Computed values

At the r2SCAN level, Na₄OsH₆ [R-3c] shows a hole eff. mass (ab plane) of 11 m₀ and a c-axis hole effective mass of 7.2 m₀. At the r2SCAN level, Sr₄InSi₃ [Pmm2] shows a DOS at E_F of 0.22 per eV per atom. At the r2SCAN level, Zr₂CrNiIr₂Al₂ [P-4m2] shows an ε″ (interband, 3 eV) of 17 and an ε″ (interband, 5 eV) of 13. According to HSE06, Eu3U2O10 [C2/m] has a computed band gap E_g of 1.63 eV. At the r²SCAN+rVV10 level, C₁₂H₈CoCuN₈O₄ [C2/c] shows a G of 10.0 GPa, a Young modulus of 25.9 GPa, a Poisson ratio of 0.29, a density of 1.77 g/cc, a bulk modulus of 11.3 GPa and a universal anisotropy index A^U of 9.7. According to r2SCAN, La3Ni2 [R-3c] has a mean Bader atomic volume of lanthanum of 28.7 Å³ and a mean Bader atomic volume of nickel of 24.1 Å³. At the r²SCAN+U+rVV10 level, RbHgFe₂Br₈ [P-1] shows a hole effective mass at 2° from the a axis of 13 m₀. At the r2SCAN level, BaAg₄Zn₂ [I4/mmm] shows an unscreened plasma energy of the conduction electrons of 4.51 eV, a minimum unscreened plasma energy over polarizations of 4.35 eV, a first (lowest) plasmon energy of 8.70 eV, a −ε′/ε″ (633 nm) of 0.47, a fraction of incident sunlight absorbed by an opaque specimen of 31 % and a luminous transmittance T_lum for a 10 nm thin film of 25 %.